compound, symmetry, case, theory, remark, result, experimental value
CdCaGeP2, #186, -, r²SCAN, -, wavenumber of the lowest-lying optical phonon at the Brillouin zone centre (negative if imaginary) 36.33 cm⁻¹, -
La3FeAl2O9, P4/mmm, -, GGA-PBE, -, a 3.815 angstrom; c 11.52 angstrom; density 6.637 g/cm³; mean nearest-neighbour (NN) spacing 2.062 angstrom; minimum first-shell coordination distance d_min of O 1.895 angstrom; longest O–X distance (X = first-shell neighbor) 1.964 angstrom, -
Fe2CoNi2, I4mm, -, GGA-PBEsol, doubtful, ΔEf -0.01 eV/atom, -
ZnHgSeTe, #160, -, GGA-PBE, -, a 4.405 angstrom; c 21.46 angstrom; density 6.529 g/cm³; mean nearest-neighbour (NN) spacing 2.588 angstrom, -
indium gallium antimonide InGaSb2, #156, ε_biax = +2% in the (0001) plane, GGA-PBEsol, -, energy relative to the unstrained structure 6.614 meV per atom; mean in-plane normal stress in the tension-positive convention 1.796 GPa, -
LiZn, Pm-3m, -, GGA-PBE, -, electronic DOS in a window of about ±0.2 eV centered on the Fermi energy 0.305 states/eV per atom; average band velocity magnitude at EF 11.10 10⁵ m/s, -
GaInSeTe, #132, -, PET-MAD-S 1.6 (machine-learned potential), -, largest normal-mode wavenumber at the simulation cell's Brillouin-zone center 265.8 cm⁻¹; energy difference ΔE with respect to the Ima2 ordered configuration 1.895 meV per atom, -
yttrium manganese iron oxide Y2MnFeO6, #123, -, GGA-PBE, -, theoretical energy band gap 0.00 eV, -
NaLiS2, P63/mmc, "+3% biaxial strain in the (0001) plane, other dimensions held", HSE06@PBE, -, theoretical energy band gap 2.12 eV, -
cubic potassium hexabromoplatinate, -, -, TASK, doubtful, directional harmonic mean hole mass ⟨1/mh*⟩⁻¹ 1.217 m_0, -
InY2AlN4, P-4m2, "+1% uniaxial strain along [100], other dimensions held", GGA-PBE, -, mean nearest-neighbour (NN) spacing 2.143 angstrom; minimum first-shell coordination distance d_min of Al 1.966 angstrom; longest Al–X distance (X = first-shell neighbor) 1.980 angstrom, -
BiSbSTe2, -, two-dimensional structure, MACE-MPA-0 (machine-learned potential), -, wavenumber of the lowest-lying optical phonon at the Brillouin zone centre (negative if imaginary) 39.72 cm⁻¹, -
lithium tantalum niobium oxide Li2TaNbO6, #148, uniaxial strain ∥ [0001]: -1.2%, GGA-PBEsol, -, energy relative to the unstrained structure 1.107 meV per atom; tension-positive uniaxial stress -2.563 GPa, -
trigonal selenium, -, -, PBEsol+D3(BJ), -, compression modulus 43 GPa, "bulk modulus = 9.1 GPa (hexagonal, 298 K)"
grattarolaite (Fe3PO7), -, ε_biax = -1.5% in the (0001) plane, GGA-PBEsol, not the ground state; without LO-TO splitting, top zone-centre optical mode 1026 cm⁻¹, -
Sn2SeTe, #12, -, PET-OMat-S (machine-learned potential), doubtful: it includes the strain energy of another functional's geometry, ΔEf -0.34 eV/atom, -
HfSn3S7Se, -, sheet, PET-OMat-S (machine-learned potential), -, mean in-plane stiffness (2D Young's modulus) 58.39 N/m, -
niobium molybdenum sulfide NbMoS4, #187, ε_biax = +1% in the (0001) plane, WC, -, theoretical energy band gap 0.00 eV, -
Co3NiSi8, C2/m, -0.5% uniaxial strain along [010], r²SCAN, -, a 12.50 angstrom; b 3.742 angstrom; c 6.526 angstrom; density 5.080 g/cm³; mean nearest-neighbour (NN) spacing 2.293 angstrom; minimum first-shell coordination distance d_min of Co 2.285 angstrom, -
gamma-titanium aluminide, #123, -, GGA-PBE, -, density 3.834 g/cm³; mean nearest-neighbour (NN) spacing 2.820 angstrom; a 2.820 angstrom; c 4.076 angstrom; minimum pair distance r_min around Al sites 2.820 angstrom, "TiAl (tetragonal P4/mmm): a = 2.831, c = 4.067 Å (phase in multiphase Ta-doped Ti-Al alloy, XRD Rietveld refinement); TiAl (γ, P4/mmm): density = 3.83 g/cm³"
PbBa2GeF12, #12, -, BLYP, -, theoretical energy band gap 2.39 eV, -
SnZn2GeO6, #146, ε_biax = +3% in the (0001) plane, rigid-ion Morse (force field), -, energy relative to the unstrained structure 21.42 meV per atom; mean in-plane normal stress in the tension-positive convention 10.75 GPa, -
manganese zinc oxide MnZnO2, #156, -, PBE+U, -, electronic DOS in a window of about ±0.2 eV centered on the Fermi energy 0.027 states/eV per atom; spin polarization P close to the Fermi level 76.41 %; maximum local spin moment 4.469 μB, -
SnSi3Ge4, #160, ε_biax = -0.75% in the (0001) plane, SevenNet-l3i5 (machine-learned potential), -, energy relative to the unstrained structure 1.025 meV per atom; mean in-plane normal stress in the tension-positive convention -0.955 GPa, -